Calculated properties

We ran rev-vdW-DF2 on CH2CHCH2O adsorbed on Ni(111) (remark: this method missed its lab check) and found that its formation energy (against CH4(g), H2O(g) and H2(g)) is 2.65 eV. When Mg on Al's site next to Y on Al's site in alpha-Al2O3 (R-3c) (charge +1, spin 1, about C1 symmetry, nucleus: Al with 6 O at 1.80 to 2.13 Å, 2.13 Å from the atom with the most spin) is calculated with r2SCAN on HSE06 geometries (remark: the isotropic part lacks core polarization), the isotropic ²⁷Al hyperfine coupling a is -11.1 MHz and the axial ²⁷Al hyperfine coupling b (A∥ = a + 2b) is -0.21 MHz. When the N_O centre near the interface of Al2O3-capped GaN(0001) (1.8 Å into amorphous Al2O3 from interface 2 (N face, (000-1), of GaN), site bonded to 3 Al) is calculated with TASK (remark: one site in one model; the defect moves or rebonds away from this site; the same calculation in HSE06 missed its lab check), the effective correlation energy U (charge 0) is 0.71 eV. When the reaction ZrCp(NMe2)3 → Zr(C5H5)(NMe2)2* + NMe2* (dissociative adsorption) on bare Si(100)-p(2×2) with asymmetric dimers (simulation cell of area 1.18 nm²) is calculated with HSE06-D3(BJ)//r2SCAN+rVV10 (remark: not checked against measurements), the adsorption energy before reaction (negative if bound) is -3.84 eV, the reaction energy (from the separated reactants to the product) is -4.32 eV and the reaction energy (from the separated reactants to the product, at the best site found) is -5.35 eV. When an In atom (bonded to 6 O; to 5 O without the defect; 2.69 Å from the defect) at an O vacancy holding two H (charge +2; as one H on metal and a hydroxyl; the missing O was bonded to 3 In and 1 Zn; nearest metals In at 2.1 Å, In at 2.1 Å, In at 2.6 Å, Zn at 2.9 Å and In at 3.2 Å) in amorphous indium-zinc oxide (2:1 In:Zn) is calculated with HSE06 on r2SCAN geometries (remark: such values missed their lab check, which had only other elements; a learned potential made the glass), the quadrupole coupling C_Q of ¹¹⁵In is 304 MHz. We ran r2SCAN with half a core hole on an O atom (neighbours Ga at 1.82 Å (which has 4 O), Zn at 1.94 Å (4 O), Zn at 2.10 Å (5 O)) in amorphous In-Ga-Zn oxide (In:Ga:Zn = 5:1:3) (defect-free, quenched sample 5, 1 eV broadening, energy scale calibrated to ZnO's measured peak) (remark: such values missed their lab check; a learned potential made the glass) and found that its onset of the O K-edge absorption (where the cross-section reaches 0.25 Mb) is 531.79 eV, its centroid of the O K-edge absorption (over 528 to 548 eV) is 538.57 eV, its peak energy of the O K-edge absorption (1st of 3 peaks) is 535.1 eV, its peak energy of the O K-edge absorption (2nd of 3 peaks) is 537.3 eV and its peak energy of the O K-edge absorption (3rd of 3 peaks) is 539.4 eV. We ran r2SCAN on HSE06 geometries on the scandium–vacancy complex (Sc_Ga–V_Ga) in wurtzite gallium mononitride (P63mc) (charge -1, spin 1, about Cs symmetry, nucleus: Ga with 4 N at 1.85 to 1.98 Å, 3.31 Å from the atom with the most spin, mean of 2 alike) and found that its quadrupole coupling eQVzz/h of ⁶⁹Ga is -23.8 MHz and its net spin on the atom (in its Voronoi cell) is -0.001 electrons. We ran PBEsol on the band of the Al-Cl stretch of Cl bonded to Al (one mode per cell) at the reacting site before the step MoCl4* → MoCl3* + Cl* (earlier: MoCl5 dissociates at its bond to Cl) on bare Al(111) (1.1 nm² cell) (remark: such values missed their lab check in r2SCAN+rVV10) and found that its harmonic wavenumber is 425 cm-1. When Ta migration by the vacancy mechanism in PtAl2 (Fm-3m) (on Al's site, paired with a vacancy of Al) is calculated with r2SCAN (remark: not checked against measurements), the solute-vacancy binding energy (positive if they attract) is 0.15 eV. We ran r2SCAN on a vacancy on an As site with H incorporated, near the interface of Al2O3 on GaAs(001) with Ga termination (interface 1 (cation-terminated upper (001) face of GaAs under Al2O3), 1.7 Å into GaAs) (remark: one site in one model; includes a wider rearrangement of the stack; the passivant doesn't stay bonded at the defect; its depth differs with its charge; not checked against measurements) and found that its binding energy (positive if bound) relative to a free H atom (charge +3 before and after) is 1.60 eV, its binding energy (positive if bound) relative to a free H atom (charge +2 before and after) is 3.46 eV, its binding energy (positive if bound) relative to a free H atom (charge +1 before and after) is 2.45 eV, its binding energy (positive if bound) relative to a free H atom (charge 0 before and after) is 3.10 eV, its binding energy (positive if bound) relative to a free H atom (Fermi level at the VBM of GaAs) is 2.64 eV and its binding energy (positive if bound) relative to a free H atom (Fermi level at mid-gap of GaAs) is 2.88 eV. When an ordered monolayer of the amine C18H39N (R-NH2 → RNH2*, R = octadecyl) on clean β-Mo2N (001) surface is calculated with rev-vdW-DF2 (remark: this kind of calculation missed its lab check; r2SCAN+rVV10's magnetism here may be an artefact), the packing density with the lowest energy per molecule (out of 3.69 and 5.54) is 3.69 molecules/nm². When a C atom (bonded to 3 H and O) of intact adsorbed MeOH on chlorine-passivated monoclinic HfO2(-111), 2.3 terminal + 6.9 bridging Cl per nm² (adsorbed at an areal density of 0.76/nm²) is calculated with r2SCAN+rVV10, the bond length C-H is 1.09 Å, the bond length C-O is 1.44 Å and the height above the adsorbate-free surface's top heavy atom is 1.7 Å. We ran HSE06-D3(BJ) on r2SCAN+rVV10 geometries on one B atom on free-standing monolayer h-BN with a 21.8° tilt boundary of pentagons and heptagons, with B-B bonds (landing site on approach from the lower side, the relaxed defect's two faces being inequivalent (one labelled upper)) (remark: bonds of the sheet break open) and found that its net spin moment is 1 μB. We ran harmonic transition-state theory on r2SCAN+rVV10//rev-vdW-DF2 on RhCl3* → RhCl2* + Cl* on Rh(111) precovered with 7.0 CH3/nm² (A = 1.01 nm²) (remark: the same calculation in rev-vdW-DF2 missed its lab check on clean surfaces' barriers; the saddle has no imaginary mode on a rigid slab; the slab's lower magnetic state isn't used; may be too fast, as any rise to the separated fragments isn't counted) and found that its log10 of the forward rate constant in s⁻¹ (200 °C) is 5.1, its log10 of the forward rate constant in s⁻¹ (300 °C) is 6.3, its log10 of the forward rate constant in s⁻¹ (400 °C) is 7.2 and its log10 of the reaction probability per collision from the gas (300 °C, if the layer doesn't block it) is 0.0. We ran HSE06-D3(BJ)//r2SCAN+rVV10 with a ωB97M-V cluster correction on the reaction ZrCl4 → ZrCl3* + Cl* (dissociative adsorption) on bare alpha-quartz SiO2 (0001) with bridging-oxygen (siloxane) termination (simulation cell of area 1.44 nm²) (remark: not checked against measurements; another bond may react more easily; may be largely strain) and found that its reaction energy (from the separated reactants to the product) is 3.22 eV. We ran r2SCAN ΔSCF on r2SCAN+rVV10 geometries on a Ta atom (in C12H29N3Ta; bonded to 3 N, and to 2 O of the surface) of the adsorbed product of the step O-H* + Ta(NtBu)(NEt2)3 → O-Ta(NtBu)(NEt2)2* + HNEt2 on amorphous Ta2O5 with 4.7 OH per nm² (coverage 0.79 per nm²) (remark: not checked against measurements; one small patch, and a learned potential made the glass; the surface is metastable, as it has a lower form; the product may have lower forms; less sure for a transition metal in a compound) and found that its core-level Ta 4f7/2 binding-energy shift (relative to Ta bonded to 4 N in gaseous Ta(NtBu)(NEt2)3) is -0.49 eV, its initial-state part of the Ta 4f7/2 shift (relative to Ta bonded to 4 N in gaseous Ta(NtBu)(NEt2)3) is 0.29 eV and its final-state (screening) part of the Ta 4f7/2 shift (relative to Ta bonded to 4 N in gaseous Ta(NtBu)(NEt2)3) is -0.78 eV.